Relaxed structures from a DFT study of interstitial Mo in GeSi3 (P-4m2)

They can include metastable forms and reference structures, such as a clean host or a free molecule. Learned potentials proposed many of the starting structures, and made any amorphous part.

A periodic cell (Ge12MoSi36, charge -4), relaxed in HSE06:
49
Lattice="-3.8855 -7.7711 -5.4926 3.8855 -7.7711 5.4926 -7.7711 3.8855 5.4926" pbc="T T T"
Si -1.928 -9.706 -2.72
Si -5.858 -5.84 -2.729
Si -1.932 -3.915 -1.462
Si -1.942 -11.674 -1.41
Si -5.84 -7.768 -1.407
Si -1.945 -7.73 -1.438
Si -5.829 -3.886 -1.421
Ge -3.884 -11.658 0.035
Ge -3.877 -7.768 0.012
Ge -0.001 -7.784 0.009
Ge -7.75 -3.9 0.015
Ge -3.854 -3.873 -0.026
Ge -7.747 -7.766 0.067
Si -3.928 -9.705 1.441
Si 0.006 -9.746 1.398
Si -7.765 -5.817 1.438
Si -3.9 -5.8 1.395
Si -0.008 -5.819 1.382
Si -7.651 -1.938 1.406
Si -3.881 -1.949 1.403
Si 0.032 -1.91 1.405
Si -0.096 -13.576 1.452
Si -1.942 -9.728 2.739
Si -1.949 -5.811 2.74
Si -9.684 -1.945 2.688
Si -1.921 -1.939 2.741
Si -5.861 -9.721 2.779
Si -5.805 -5.786 2.766
Si -5.787 -1.936 2.804
Si -5.881 -7.721 3.944
Si -5.852 -11.69 4.005
Si -1.954 -7.78 4.063
Si 1.943 -7.774 4.067
Si -5.809 -3.876 4.116
Si -1.936 -3.879 4.085
Si -5.793 -0.003 4.127
Mo -5.84 -9.7 5.521
Ge -7.781 -7.766 5.475
Ge -3.871 -7.783 5.472
Ge -0.002 -7.786 5.507
Ge 3.852 -7.753 5.508
Ge -3.867 -3.922 5.527
Ge -7.769 0.027 5.491
Si -3.893 -5.875 6.893
Si -0.037 -5.849 6.9
Si -3.884 -1.964 6.919
Si -5.823 -5.841 8.233
Si -5.832 -1.951 8.228
Si -1.964 -5.851 8.267

A periodic cell (Ge12MoSi36, charge -3, net moment 1 μB), relaxed in HSE06 with forces of up to 0.11 eV/Å left:
49
Lattice="-3.8855 -7.7711 -5.4926 3.8855 -7.7711 5.4926 -7.7711 3.8855 5.4926" pbc="T T T"
Si -1.93 -9.715 -2.725
Si -5.852 -5.831 -2.732
Si -1.932 -11.667 -1.403
Si -5.838 -7.766 -1.409
Si -1.941 -7.755 -1.424
Si -5.833 -3.877 -1.419
Si -1.935 -3.89 -1.448
Ge -3.883 -11.657 0.018
Ge -3.878 -7.769 0.008
Ge 0.003 -7.777 0.011
Ge -7.757 -3.913 0.015
Ge -3.86 -3.871 -0.023
Ge -0.026 -0.007 0.025
Ge -7.757 -7.776 0.051
Si -3.913 -9.708 1.428
Si 0.007 -9.728 1.399
Si -7.777 -5.828 1.426
Si -3.892 -5.803 1.396
Si -0.002 -5.821 1.391
Si -7.699 -1.951 1.425
Si -3.878 -1.944 1.401
Si 0.024 -1.932 1.409
Si -0.072 -13.582 1.473
Si -1.938 -9.723 2.739
Si -5.813 -5.794 2.739
Si -1.945 -5.821 2.744
Si 1.94 -5.836 2.749
Si -9.696 -1.945 2.737
Si -1.927 -1.938 2.744
Si -5.848 -9.728 2.762
Si -5.797 -1.939 2.778
Si -5.85 -11.704 4.016
Si -5.848 -7.719 3.954
Si -1.944 -7.779 4.068
Si 1.948 -7.777 4.075
Si -5.824 -3.882 4.1
Si -1.945 -3.883 4.086
Si -5.803 0 4.11
Mo -5.846 -9.701 5.517
Ge -3.87 -7.767 5.476
Ge 0.007 -7.778 5.508
Ge -7.759 -7.746 5.481
Ge -3.883 -3.903 5.514
Ge -7.766 0.016 5.489
Si -3.897 -5.856 6.888
Si -0.027 -5.838 6.896
Si -3.894 -1.958 6.92
Si -1.961 -5.852 8.246
Si -5.825 -5.829 8.231

A periodic cell (Ge12MoSi36, charge +1, net moment 3 μB), relaxed in HSE06:
49
Lattice="-3.8855 -7.7711 -5.4926 3.8855 -7.7711 5.4926 -7.7711 3.8855 5.4926" pbc="T T T"
Si -1.942 -9.703 -2.723
Si -5.875 -5.829 -2.732
Si -1.937 -5.832 -2.683
Si -1.948 -11.666 -1.421
Si -5.829 -7.774 -1.393
Si -1.944 -7.779 -1.38
Si -5.821 -3.868 -1.42
Si -1.944 -3.878 -1.384
Ge -3.885 -11.65 0.002
Ge -0.018 -11.624 -0.006
Ge -7.766 -7.77 0.016
Ge -3.891 -7.772 0.01
Ge 0.001 -7.769 0.012
Ge -7.753 -3.919 -0.017
Ge -3.893 -3.876 0.006
Ge -0.002 -3.878 0.014
Ge -0.042 -0.047 0
Si -3.896 -9.712 1.406
Si 0.009 -9.714 1.416
Si -7.794 -5.83 1.417
Si -3.878 -5.824 1.389
Si -0.002 -5.825 1.399
Si 0.004 -1.95 1.437
Si -3.864 -1.94 1.394
Si -0.039 -13.618 1.466
Si -7.738 -1.923 1.469
Si -1.948 -9.714 2.731
Si -1.942 -5.815 2.741
Si -5.829 -5.748 2.71
Si -5.822 -9.717 2.76
Si 1.939 -9.729 2.757
Si -5.778 -1.941 2.77
Si -1.945 -1.943 2.764
Si -5.85 -11.751 4.019
Si -1.92 -7.771 4.047
Si -5.805 -7.671 4.014
Si 1.938 -7.77 4.055
Si -5.825 -3.872 4.116
Si -1.941 -3.888 4.091
Si -5.83 -0.01 4.114
Mo -5.824 -9.712 5.457
Ge 0.006 -7.781 5.484
Ge -3.835 -7.74 5.466
Ge -3.874 -3.896 5.504
Si -3.903 -5.837 6.905
Si -0.005 -5.831 6.859
Si -3.875 -1.954 6.905
Si -1.94 -5.902 8.201
Si -5.828 -1.942 8.224

A periodic cell (Ge12MoSi36, charge +1, net moment 1 μB), relaxed in HSE06:
49
Lattice="-3.8855 -7.7711 -5.4926 3.8855 -7.7711 5.4926 -7.7711 3.8855 5.4926" pbc="T T T"
Si -1.941 -9.717 -2.73
Si -5.863 -5.818 -2.723
Si -1.936 -5.827 -2.705
Si -1.945 -11.664 -1.407
Si -5.825 -7.777 -1.398
Si -1.944 -7.783 -1.404
Si -5.817 -3.864 -1.404
Si -1.944 -3.872 -1.403
Ge -3.887 -11.64 0.005
Ge -0.01 -11.615 -0.002
Ge -3.885 -7.78 0.004
Ge -0.009 -7.779 0.006
Ge -7.748 -3.942 0.002
Ge -3.88 -3.877 0.002
Ge -0.004 -3.885 0.004
Ge -0.044 -0.069 0.016
Si -0.043 -13.63 1.428
Si -3.887 -9.709 1.421
Si 0.009 -9.712 1.42
Si -7.799 -5.852 1.406
Si -3.871 -5.831 1.38
Si -0.006 -5.831 1.388
Si 0.006 -1.971 1.429
Si -7.737 -1.932 1.419
Si -3.868 -1.94 1.39
Si -1.941 -9.71 2.749
Si -5.831 -5.771 2.692
Si -1.941 -5.814 2.742
Si 1.932 -5.824 2.741
Si -5.827 -9.714 2.766
Si 1.942 -9.714 2.754
Si -5.797 -1.938 2.753
Si -1.946 -1.943 2.755
Si -5.84 -11.747 4.089
Si -1.915 -7.764 4.058
Si 1.94 -7.764 4.066
Si -5.801 -7.671 4.066
Si -5.838 -3.884 4.106
Si -1.944 -3.882 4.095
Si -5.833 0.007 4.101
Mo -5.824 -9.713 5.488
Ge 0.011 -7.772 5.486
Ge -3.833 -7.727 5.472
Ge -3.884 -3.889 5.5
Ge -3.883 -0.012 5.501
Si -3.907 -5.824 6.897
Si 0.003 -5.821 6.863
Si -3.891 -1.952 6.909
Si -1.94 -5.86 8.194

A periodic cell (Ge12MoSi36, charge +3, net moment 1 μB), relaxed in HSE06:
49
Lattice="-3.8855 -7.7711 -5.4926 3.8855 -7.7711 5.4926 -7.7711 3.8855 5.4926" pbc="T T T"
Si -1.948 -9.716 -2.731
Si -5.863 -5.818 -2.735
Si -1.933 -5.832 -2.66
Si -1.961 -11.668 -1.417
Si -5.813 -7.78 -1.405
Si -1.946 -7.804 -1.382
Si -5.803 -3.855 -1.412
Si -1.953 -3.859 -1.382
Ge -3.895 -11.634 -0.005
Ge -0.025 -11.596 -0.019
Ge -7.751 -7.774 -0.012
Ge -3.892 -7.773 0
Ge -0.01 -7.773 0.007
Ge -7.738 -3.946 -0.027
Ge -3.889 -3.886 0.01
Ge -0.013 -3.881 0.004
Ge -0.048 -0.056 -0.008
Si -3.9 -9.706 1.429
Si 0.009 -9.709 1.434
Si -7.805 -5.85 1.416
Si -3.853 -5.841 1.394
Si -0.006 -5.826 1.397
Si 0 -1.954 1.437
Si -3.873 -1.947 1.398
Si -0.007 -13.602 1.467
Si -7.76 -1.925 1.469
Si -1.951 -9.707 2.736
Si -5.822 -5.752 2.665
Si -1.931 -5.817 2.746
Si 1.927 -5.822 2.731
Si -5.84 -9.729 2.75
Si 1.941 -9.715 2.76
Si -5.784 -1.953 2.761
Si -1.952 -1.947 2.754
Si -5.84 -11.78 4.075
Si -1.904 -7.774 4.056
Si 1.927 -7.754 4.06
Si -5.804 -7.655 4.079
Si -5.834 -3.898 4.133
Si -1.941 -3.881 4.091
Si -5.84 0.001 4.122
Mo -5.821 -9.719 5.446
Ge 0.008 -7.782 5.488
Ge -3.822 -7.725 5.462
Ge -3.869 -3.883 5.492
Si 0.023 -5.814 6.849
Si -3.916 -5.818 6.902
Si -3.899 -1.945 6.913
Si -1.928 -5.91 8.153

A periodic cell (Ge12MoSi36, charge +3, net moment 3 μB), relaxed in DD-RSH-CAM:
49
Lattice="-3.8855 -7.7711 -5.4926 3.8855 -7.7711 5.4926 -7.7711 3.8855 5.4926" pbc="T T T"
Si -1.946 -9.715 -2.733
Si -5.901 -5.834 -2.69
Si -1.927 -5.827 -2.715
Si -1.96 -11.672 -1.432
Si -5.82 -7.794 -1.395
Si -1.95 -7.786 -1.412
Si -5.807 -3.855 -1.42
Si -1.95 -3.867 -1.412
Ge -3.887 -11.641 -0.006
Ge -0.038 -11.608 -0.005
Ge -7.757 -7.777 0.008
Ge -3.886 -7.768 0.002
Ge -0.016 -7.761 -0.003
Ge -7.738 -3.926 -0.002
Ge -3.885 -3.892 0.005
Ge -0.017 -3.886 0.003
Ge -0.061 -0.036 0.02
Si -3.861 -9.709 1.402
Si 0.017 -9.69 1.418
Si -7.799 -5.851 1.423
Si -3.86 -5.836 1.394
Si -0.021 -5.826 1.399
Si 0.005 -1.96 1.434
Si -3.856 -1.948 1.391
Si -0.079 -13.587 1.468
Si -7.682 -1.94 1.462
Si -5.814 -9.739 2.702
Si -1.933 -9.711 2.732
Si -5.821 -5.757 2.688
Si -1.944 -5.818 2.749
Si 1.92 -5.823 2.726
Si 1.939 -9.706 2.761
Si -5.74 -1.954 2.795
Si -1.941 -1.949 2.757
Si -5.846 -11.74 4.035
Si -5.811 -7.697 4.031
Si -1.913 -7.777 4.051
Si 1.918 -7.744 4.062
Si -5.831 -3.899 4.13
Si -1.937 -3.885 4.084
Si -5.835 -0.005 4.126
Mo -5.837 -9.711 5.475
Ge -0.002 -7.775 5.5
Ge -3.823 -7.74 5.495
Ge -3.862 -3.883 5.499
Si -3.912 -5.812 6.918
Si 0.003 -5.814 6.865
Si -3.906 -1.944 6.912
Si -1.941 -5.91 8.194

A periodic cell (Ge12MoSi36, charge +2, net moment 2 μB), relaxed in DD-RSH-CAM:
49
Lattice="-3.8855 -7.7711 -5.4926 3.8855 -7.7711 5.4926 -7.7711 3.8855 5.4926" pbc="T T T"
Si -1.946 -9.715 -2.727
Si -5.879 -5.822 -2.721
Si -1.931 -5.83 -2.676
Si -1.951 -11.671 -1.422
Si -5.822 -7.779 -1.406
Si -1.945 -7.794 -1.396
Si -5.812 -3.857 -1.42
Si -1.952 -3.863 -1.396
Ge -3.888 -11.635 0
Ge -0.02 -11.614 -0.007
Ge -7.762 -7.772 0.003
Ge -3.889 -7.774 0.004
Ge -0.006 -7.77 0.005
Ge -7.745 -3.923 -0.016
Ge -3.888 -3.886 0.01
Ge -0.011 -3.879 0.006
Ge -0.046 -0.043 0.005
Si -3.883 -9.706 1.417
Si 0.016 -9.707 1.422
Si -7.805 -5.84 1.416
Si -3.867 -5.837 1.395
Si -0.008 -5.824 1.396
Si 0.005 -1.953 1.434
Si -3.865 -1.946 1.395
Si -0.036 -13.607 1.469
Si -7.733 -1.924 1.469
Si -5.828 -9.739 2.741
Si -1.939 -9.71 2.733
Si -5.831 -5.766 2.689
Si -1.938 -5.818 2.744
Si 1.931 -5.825 2.731
Si 1.941 -9.714 2.759
Si -5.771 -1.954 2.771
Si -1.946 -1.945 2.756
Si -5.847 -11.752 4.046
Si -1.912 -7.773 4.047
Si -5.807 -7.688 4.043
Si 1.931 -7.758 4.057
Si -5.83 -3.898 4.115
Si -1.939 -3.885 4.083
Si -5.838 -0.005 4.109
Mo -5.818 -9.714 5.486
Ge 0.005 -7.776 5.492
Ge -3.829 -7.734 5.47
Ge -3.87 -3.882 5.498
Si -3.913 -5.822 6.904
Si 0.003 -5.816 6.86
Si -3.895 -1.944 6.91
Si -1.942 -5.901 8.186

A periodic cell (Ge12MoSi36), relaxed in DD-RSH-CAM:
49
Lattice="-3.8855 -7.7711 -5.4926 3.8855 -7.7711 5.4926 -7.7711 3.8855 5.4926" pbc="T T T"
Si -1.942 -9.718 -2.725
Si -5.862 -5.828 -2.737
Si -1.935 -5.819 -2.729
Si -1.934 -11.668 -1.415
Si -5.829 -7.776 -1.405
Si -1.944 -7.767 -1.422
Si -5.821 -3.874 -1.424
Si -1.948 -3.877 -1.412
Ge -3.881 -11.636 -0.003
Ge -0.016 -11.609 0.015
Ge -3.878 -7.784 -0.001
Ge -0.009 -7.768 0.003
Ge -7.74 -3.928 0.002
Ge -3.884 -3.876 -0.002
Ge -0.005 -3.877 0.002
Ge -0.026 -0.046 0.021
Si -0.051 -13.604 1.423
Si -3.87 -9.71 1.418
Si 0.017 -9.7 1.419
Si -7.799 -5.838 1.415
Si -3.889 -5.834 1.387
Si -0.008 -5.821 1.394
Si 0.016 -1.955 1.426
Si -7.726 -1.938 1.422
Si -3.866 -1.943 1.401
Si -5.808 -9.743 2.739
Si -1.927 -9.709 2.745
Si -5.837 -5.816 2.721
Si -1.95 -5.825 2.737
Si 1.935 -9.705 2.768
Si -5.795 -1.948 2.764
Si -1.936 -1.95 2.756
Si -5.824 -11.72 4.059
Si -1.931 -7.769 4.061
Si 1.945 -7.757 4.079
Si -5.812 -7.727 4.06
Si -5.834 -3.904 4.095
Si -1.948 -3.895 4.088
Si -5.833 0.008 4.09
Mo -5.82 -9.713 5.507
Ge 0.001 -7.77 5.494
Ge -3.838 -7.737 5.497
Ge -3.887 -3.881 5.506
Ge -3.892 -0.002 5.505
Si -3.918 -5.824 6.904
Si -0.018 -5.815 6.874
Si -3.883 -1.939 6.909
Si -1.965 -5.853 8.215
Si -5.832 -1.942 8.231

A periodic cell (Ge12MoSi36, charge -1, net moment 1 μB), relaxed in DD-RSH-CAM:
49
Lattice="-3.8855 -7.7711 -5.4926 3.8855 -7.7711 5.4926 -7.7711 3.8855 5.4926" pbc="T T T"
Si -1.945 -9.708 -2.723
Si -5.86 -5.835 -2.739
Si -1.932 -11.666 -1.415
Si -5.826 -7.775 -1.4
Si -1.946 -7.748 -1.428
Si -5.824 -3.877 -1.43
Si -1.953 -3.898 -1.418
Ge -3.883 -11.647 0
Ge -0.014 -11.625 0.014
Ge -7.77 -7.77 0.025
Ge -3.874 -7.782 0.007
Ge -0.009 -7.767 0.002
Ge -7.739 -3.924 -0.002
Ge -3.886 -3.876 -0.002
Ge -0.006 -3.879 -0.001
Ge -0.021 -0.038 0.01
Si -0.071 -13.61 1.414
Si -3.887 -9.715 1.42
Si 0.015 -9.71 1.409
Si -7.795 -5.829 1.42
Si -3.901 -5.831 1.396
Si -0.005 -5.822 1.395
Si -7.71 -1.946 1.418
Si -3.871 -1.94 1.401
Si 0.015 -1.946 1.42
Si -1.931 -9.71 2.735
Si -5.843 -5.807 2.745
Si -1.951 -5.825 2.737
Si -9.709 -1.934 2.731
Si -5.805 -9.725 2.768
Si 1.93 -9.715 2.769
Si -5.795 -1.938 2.776
Si -1.935 -1.949 2.755
Si -5.82 -11.715 4.039
Si -5.801 -7.717 4.043
Si -1.936 -7.773 4.058
Si 1.949 -7.76 4.074
Si -5.83 -3.886 4.097
Si -1.951 -3.894 4.086
Si -5.823 0.009 4.097
Mo -5.821 -9.711 5.504
Ge 0.002 -7.772 5.492
Ge -3.837 -7.749 5.5
Ge -3.887 -3.889 5.514
Si -3.917 -5.835 6.908
Si -0.025 -5.822 6.881
Si -3.865 -1.945 6.916
Si -1.969 -5.851 8.229
Si -5.825 -1.94 8.228

A periodic cell (Ge12MoSi36, charge +4, net moment 4 μB), relaxed in DD-RSH-CAM:
49
Lattice="-3.8855 -7.7711 -5.4926 3.8855 -7.7711 5.4926 -7.7711 3.8855 5.4926" pbc="T T T"
Mo -3.895 -7.769 -2.739
Si -5.841 -5.799 -2.747
Si -1.984 -11.668 -1.405
Si -5.802 -3.867 -1.4
Si -1.983 -3.878 -1.414
Si -5.926 -7.759 -1.316
Si -1.838 -7.771 -1.336
Ge -7.752 -3.884 -0.027
Ge -3.883 -3.863 0.001
Ge -3.863 -7.772 0.061
Si -0.001 -13.51 1.318
Si -0.022 -2.045 1.327
Si -3.882 -9.744 1.422
Si -0.003 -9.727 1.443
Si -7.769 -5.787 1.41
Si -3.891 -5.793 1.411
Si -0.009 -5.836 1.444
Si -7.754 -1.958 1.387
Si -3.896 -1.918 1.405
Si -5.824 -9.718 2.738
Si -1.945 -9.705 2.743
Si -9.714 -5.848 2.733
Si -5.831 -5.837 2.735
Si -1.956 -5.832 2.742
Si -9.687 -1.938 2.733
Si -5.828 -1.942 2.74
Si -1.971 -1.955 2.76
Si -5.79 -11.654 4.077
Si -5.794 -7.774 4.072
Si -1.958 -7.767 4.091
Si 1.914 -7.772 4.09
Si -5.794 -3.893 4.059
Si -1.928 -3.899 4.1
Si -5.821 0.006 4.054
Ge -7.767 -7.682 5.406
Ge -7.781 -0.104 5.42
Ge -3.884 -7.773 5.49
Ge -0.014 -7.765 5.472
Ge -7.66 -3.896 5.542
Ge -3.876 -3.893 5.474
Ge -0.003 -3.904 5.497
Ge -3.981 -0.005 5.571
Si -3.878 -5.827 6.9
Si -0.004 -5.847 6.906
Si -3.88 -1.981 6.922
Si -5.808 -5.823 8.228
Si -1.944 -5.816 8.228
Si -5.821 -1.95 8.236
Ge -3.873 -3.913 10.916

A periodic cell (Ge12MoSi36, charge -2, net moment 2 μB), relaxed in DD-RSH-CAM:
49
Lattice="-3.8855 -7.7711 -5.4926 3.8855 -7.7711 5.4926 -7.7711 3.8855 5.4926" pbc="T T T"
Si -1.933 -9.712 -2.72
Si -5.859 -5.834 -2.735
Si -1.931 -11.67 -1.411
Si -5.835 -7.775 -1.406
Si -1.945 -7.748 -1.428
Si -5.827 -3.88 -1.424
Si -1.94 -3.896 -1.434
Ge -3.879 -11.649 0.013
Ge -0.002 -11.63 0.002
Ge -7.767 -7.77 0.038
Ge -3.878 -7.781 0.007
Ge -0.004 -7.774 0.007
Ge -7.749 -3.912 0.008
Ge -3.87 -3.874 -0.013
Ge -0.003 -3.87 0.003
Ge -0.017 -0.019 0.02
Si -0.068 -13.591 1.448
Si -3.9 -9.712 1.431
Si 0.016 -9.722 1.409
Si -7.783 -5.825 1.424
Si -3.894 -5.819 1.393
Si -0.007 -5.821 1.395
Si -7.706 -1.936 1.423
Si -3.876 -1.943 1.402
Si 0.027 -1.934 1.418
Si -1.933 -9.719 2.738
Si -5.823 -5.799 2.742
Si -1.95 -5.821 2.74
Si -9.7 -1.938 2.733
Si -1.93 -1.946 2.746
Si -5.832 -9.729 2.763
Si 1.943 -9.715 2.758
Si -5.798 -1.937 2.779
Si -5.831 -11.708 4.023
Si -5.838 -7.722 3.993
Si -1.945 -7.776 4.059
Si 1.951 -7.767 4.077
Si -5.824 -3.886 4.1
Si -1.942 -3.888 4.086
Si -5.817 0.006 4.104
Mo -5.835 -9.709 5.509
Ge -3.862 -7.76 5.48
Ge 0.001 -7.777 5.496
Ge -3.881 -3.899 5.514
Si -3.908 -5.85 6.895
Si -0.027 -5.832 6.888
Si -3.88 -1.952 6.915
Si -1.967 -5.851 8.235
Si -5.83 -1.947 8.232

A periodic cell (Ge12MoSi36, charge -4), relaxed in DD-RSH-CAM:
49
Lattice="-3.8855 -7.7711 -5.4926 3.8855 -7.7711 5.4926 -7.7711 3.8855 5.4926" pbc="T T T"
Si -1.927 -9.708 -2.717
Si -5.857 -5.841 -2.727
Si -1.933 -3.914 -1.468
Si -1.944 -11.676 -1.414
Si -5.84 -7.769 -1.412
Si -1.946 -7.73 -1.442
Si -5.828 -3.886 -1.426
Ge -3.886 -11.659 0.036
Ge -3.878 -7.768 0.013
Ge -0.001 -7.784 0.01
Ge -7.75 -3.901 0.014
Ge -3.853 -3.873 -0.026
Ge -7.746 -7.766 0.069
Si -3.925 -9.705 1.444
Si 0.008 -9.746 1.402
Si -7.766 -5.817 1.445
Si -3.9 -5.799 1.397
Si -0.011 -5.818 1.386
Si -7.652 -1.938 1.406
Si -3.881 -1.95 1.407
Si 0.033 -1.91 1.41
Si -0.096 -13.576 1.453
Si -1.939 -9.729 2.74
Si -1.951 -5.809 2.74
Si -9.684 -1.946 2.687
Si -1.921 -1.939 2.741
Si -5.858 -9.721 2.778
Si -5.803 -5.785 2.767
Si -5.787 -1.936 2.804
Si -5.88 -7.722 3.942
Si -5.852 -11.689 4.004
Si -1.951 -7.78 4.054
Si 1.94 -7.772 4.063
Si -5.809 -3.875 4.113
Si -1.936 -3.877 4.078
Si -5.793 -0.002 4.123
Mo -5.841 -9.7 5.519
Ge -7.781 -7.766 5.475
Ge -3.87 -7.783 5.468
Ge -0.003 -7.787 5.51
Ge 3.851 -7.753 5.509
Ge -3.865 -3.923 5.528
Ge -7.771 0.027 5.49
Si -3.894 -5.876 6.897
Si -0.036 -5.849 6.905
Si -3.885 -1.965 6.924
Si -5.823 -5.839 8.235
Si -5.834 -1.951 8.227
Si -1.964 -5.852 8.267

A periodic cell (Ge12MoSi36, charge -3, net moment 1 μB), relaxed in DD-RSH-CAM:
49
Lattice="-3.8855 -7.7711 -5.4926 3.8855 -7.7711 5.4926 -7.7711 3.8855 5.4926" pbc="T T T"
Si -1.928 -9.716 -2.717
Si -5.855 -5.831 -2.736
Si -1.938 -3.895 -1.452
Si -1.93 -11.674 -1.408
Si -5.834 -7.766 -1.414
Si -1.937 -7.752 -1.426
Si -5.837 -3.878 -1.426
Ge -3.882 -11.65 0.018
Ge -3.874 -7.775 0.01
Ge 0.003 -7.783 0.019
Ge -7.761 -3.912 0.014
Ge -3.865 -3.871 -0.026
Ge -0.002 -3.865 0.001
Ge -0.018 -0.003 0.025
Ge -7.752 -7.772 0.053
Si -3.91 -9.709 1.439
Si 0.015 -9.735 1.411
Si -7.781 -5.826 1.434
Si -3.894 -5.803 1.394
Si -0.011 -5.821 1.393
Si -7.699 -1.949 1.423
Si -3.881 -1.948 1.405
Si 0.031 -1.925 1.415
Si -0.066 -13.58 1.474
Si -1.933 -9.721 2.74
Si -5.812 -5.793 2.737
Si -1.952 -5.82 2.744
Si 1.936 -5.836 2.74
Si -9.693 -1.947 2.734
Si -1.925 -1.935 2.74
Si -5.851 -9.729 2.759
Si -5.799 -1.938 2.781
Si -5.848 -11.703 4.013
Si -5.859 -7.723 3.951
Si -1.944 -7.778 4.068
Si 1.954 -7.768 4.073
Si -5.827 -3.884 4.1
Si -1.943 -3.88 4.08
Si -5.806 0.003 4.115
Mo -5.845 -9.703 5.515
Ge -3.879 -7.769 5.471
Ge 0.009 -7.781 5.509
Ge -7.758 -7.749 5.482
Ge -3.881 -3.906 5.513
Si -3.899 -5.858 6.889
Si -0.028 -5.835 6.893
Si -3.895 -1.958 6.919
Si -1.961 -5.854 8.243
Si -5.818 -5.827 8.24

A periodic cell (Ge12MoSi36, charge +1, net moment 3 μB), relaxed in DD-RSH-CAM:
49
Lattice="-3.8855 -7.7711 -5.4926 3.8855 -7.7711 5.4926 -7.7711 3.8855 5.4926" pbc="T T T"
Si -1.942 -9.706 -2.716
Si -5.877 -5.826 -2.73
Si -1.935 -5.832 -2.675
Si -1.944 -11.67 -1.42
Si -5.822 -7.776 -1.404
Si -1.942 -7.78 -1.381
Si -5.819 -3.862 -1.425
Si -1.95 -3.878 -1.384
Ge -3.888 -11.646 -0.001
Ge -0.011 -11.63 -0.005
Ge -7.759 -7.767 0.012
Ge -3.889 -7.777 0.011
Ge -0.001 -7.775 0.018
Ge -7.755 -3.91 -0.021
Ge -3.893 -3.879 0.012
Ge -0.007 -3.873 0.017
Ge -0.036 -0.042 0
Si -3.899 -9.713 1.412
Si 0.017 -9.721 1.422
Si -7.802 -5.825 1.414
Si -3.877 -5.83 1.395
Si 0 -5.824 1.399
Si -3.871 -1.937 1.398
Si 0.012 -1.944 1.44
Si -0.035 -13.62 1.477
Si -7.737 -1.926 1.481
Si -1.946 -9.711 2.725
Si -1.938 -5.817 2.739
Si -5.835 -5.747 2.702
Si -5.827 -9.717 2.759
Si 1.942 -9.729 2.765
Si -5.778 -1.939 2.781
Si -1.944 -1.944 2.755
Si -5.852 -11.753 4.012
Si -1.92 -7.774 4.043
Si -5.807 -7.67 4.005
Si 1.941 -7.765 4.053
Si -5.829 -3.877 4.115
Si -1.942 -3.887 4.082
Si -5.831 -0.002 4.115
Mo -5.821 -9.714 5.462
Ge -3.839 -7.753 5.463
Ge 0.008 -7.776 5.483
Ge -3.874 -3.896 5.502
Si -3.913 -5.843 6.899
Si -0.005 -5.825 6.863
Si -3.876 -1.952 6.904
Si -1.948 -5.902 8.191
Si -5.826 -1.94 8.222

A periodic cell (Ge12MoSi36, charge +1, net moment 1 μB), relaxed in DD-RSH-CAM:
49
Lattice="-3.8855 -7.7711 -5.4926 3.8855 -7.7711 5.4926 -7.7711 3.8855 5.4926" pbc="T T T"
Si -1.941 -9.718 -2.726
Si -5.861 -5.817 -2.726
Si -1.935 -5.826 -2.703
Si -1.944 -11.664 -1.409
Si -5.821 -7.778 -1.406
Si -1.945 -7.782 -1.407
Si -5.816 -3.862 -1.413
Si -1.947 -3.872 -1.406
Ge -3.888 -11.64 0.006
Ge -0.006 -11.618 -0.003
Ge -3.885 -7.782 0.005
Ge -0.01 -7.781 0.008
Ge -7.744 -3.944 -0.001
Ge -3.882 -3.879 0.004
Ge -0.005 -3.884 0.003
Ge -0.044 -0.07 0.015
Si -0.038 -13.633 1.433
Si -3.89 -9.71 1.428
Si 0.012 -9.717 1.424
Si -7.801 -5.851 1.411
Si -3.871 -5.833 1.385
Si -0.005 -5.831 1.39
Si 0.008 -1.971 1.435
Si -7.739 -1.938 1.423
Si -3.871 -1.941 1.395
Si -1.94 -9.707 2.744
Si -5.832 -5.768 2.692
Si -1.94 -5.814 2.741
Si 1.932 -5.822 2.74
Si -5.829 -9.712 2.769
Si 1.942 -9.713 2.758
Si -5.798 -1.934 2.756
Si -1.946 -1.945 2.752
Si -5.839 -11.746 4.086
Si -1.915 -7.764 4.054
Si 1.938 -7.762 4.062
Si -5.801 -7.671 4.058
Si -5.839 -3.882 4.102
Si -1.944 -3.882 4.09
Si -5.833 0.013 4.099
Mo -5.823 -9.713 5.489
Ge 0.01 -7.772 5.488
Ge -3.834 -7.731 5.471
Ge -3.884 -3.89 5.5
Ge -3.879 -0.01 5.499
Si -3.91 -5.827 6.9
Si 0.002 -5.82 6.868
Si -3.89 -1.951 6.911
Si -1.943 -5.856 8.193

A periodic cell (Ge12MoSi36, charge +3, net moment 1 μB), relaxed in DD-RSH-CAM:
49
Lattice="-3.8855 -7.7711 -5.4926 3.8855 -7.7711 5.4926 -7.7711 3.8855 5.4926" pbc="T T T"
Si -1.947 -9.716 -2.733
Si -5.862 -5.819 -2.737
Si -1.932 -5.832 -2.662
Si -1.959 -11.668 -1.423
Si -5.814 -7.78 -1.41
Si -1.945 -7.803 -1.388
Si -5.804 -3.856 -1.419
Si -1.954 -3.86 -1.388
Ge -3.893 -11.632 -0.008
Ge -0.025 -11.599 -0.019
Ge -7.752 -7.773 -0.011
Ge -3.891 -7.775 -0.002
Ge -0.01 -7.775 0.007
Ge -7.736 -3.943 -0.026
Ge -3.89 -3.887 0.009
Ge -0.013 -3.879 0.003
Ge -0.048 -0.053 -0.008
Si -3.903 -9.707 1.437
Si 0.007 -9.711 1.44
Si -7.802 -5.848 1.422
Si -3.852 -5.842 1.401
Si -0.007 -5.825 1.401
Si -0.001 -1.951 1.442
Si -3.874 -1.947 1.405
Si -0.007 -13.6 1.471
Si -7.759 -1.926 1.472
Si -1.952 -9.707 2.735
Si -5.821 -5.754 2.667
Si -1.93 -5.817 2.747
Si 1.926 -5.822 2.729
Si -5.841 -9.73 2.751
Si 1.94 -9.715 2.76
Si -5.785 -1.952 2.761
Si -1.952 -1.947 2.754
Si -5.838 -11.776 4.07
Si -1.905 -7.774 4.052
Si 1.929 -7.754 4.054
Si -5.804 -7.66 4.073
Si -5.834 -3.897 4.128
Si -1.942 -3.881 4.088
Si -5.839 0.003 4.117
Mo -5.821 -9.719 5.449
Ge 0.009 -7.782 5.487
Ge -3.821 -7.727 5.464
Ge -3.87 -3.884 5.494
Si -3.917 -5.82 6.909
Si 0.021 -5.813 6.855
Si -3.899 -1.945 6.919
Si -1.929 -5.907 8.155
